Computed values

Mg2 Pb5 S5 Se2 (Cm), neutral vacant S site (site 3 of 5), 42-atom supercell, referenced to the pure elements by r2SCAN+rVV10 => E_f 2.4 eV
C1 Ge9 (Cm), neutral native Ge interstitial, supercell of 30 atoms, under germanium-rich conditions by HSE06 (remark: doubtful: it includes the strain energy of another functional's geometry) => E_f 1.9 eV
Ag1 Al1 Mo3 Nb3 (R3), neutral antisite Nb on the Ag sublattice, 32-atom supercell, referenced to the pure elements by PET-MAD-S 1.6 (machine-learned potential) => E_f -0.9 eV
As3 In6 N2 P1 (P1), neutral antisite P on the As sublattice (site 2 of 3), 24-atom supercell, referenced to the pure elements by MACE-MPA-0 (machine-learned potential) => E_f 0.1 eV
Nb1 Ti2 Zn1 (P4/mmm), neutral antisite Zn on the Ti sublattice, 32-atom supercell, referenced to the pure elements by r²SCAN => E_f 0.2 eV
V15Co (Cmmm), neutral V vacancy (site 2 of 7), 32-atom cell, Co-rich by HSE06 (remark: doubtful: it includes the strain energy of another functional's geometry) => E_f 3.1 eV
La3 P2 S1 (P-3m1), neutral vacant P site, 54-atom supercell, referenced to the pure elements by PET-OMAD-S (machine-learned potential) => E_f 2.9 eV
Mo2 Se2 Te4 Ti1 (P3m1), neutral vacant Te site (site 1 of 4), 36-atom supercell, referenced to the pure elements by MACE-MPA-0 (machine-learned potential) (remark: doubtful: it includes the strain energy of another functional's geometry) => E_f 2.1 eV
Al1 Co2 Zr2 (Immm), neutral vacant Zr site, 30-atom supercell, referenced to the pure elements by r²SCAN => E_f 3.4 eV
LaRh2PtB (P4/mmm), neutral N interstitial, 30-atom cell, from the pure elements by SG4 (remark: doubtful: it includes the strain energy of another functional's geometry) => E_f 1.1 eV
Mg5 Sr1 (P6/mmm), neutral H interstitial, supercell of 72 atoms, under magnesium-rich conditions by MACE-MPA-0 (machine-learned potential) => E_f -0.3 eV
Cd3S2Se (P63mc), neutral Se vacancy, 36-atom cell, from the pure elements by MS0 (remark: doubtful: it includes the strain energy of another functional's geometry) => E_f 2.7 eV
NiSn2 (Fm-3m), neutral Sn-on-Ni antisite, 24-atom cell, Sn-rich by r²SCAN (remark: doubtful) => E_f 2.6 eV
Hf2 Ni1 Si2 (P4/mbm), neutral antisite Ni on the Si sublattice, 30-atom supercell, referenced to the pure elements by GGA-PBEsol => E_f 0.8 eV
Ge3 S1 Te2 (P1), neutral vacant Te site (site 1 of 4), 48-atom supercell, referenced to the pure elements by r²SCAN (remark: doubtful: it includes the strain energy of another functional's geometry) => E_f 0.6 eV
Al1 As1 Ga1 Sb1 (P-4m2), neutral antisite As on the Ga sublattice, 32-atom supercell, referenced to the pure elements by PET-OMat-S (machine-learned potential) => E_f 1.4 eV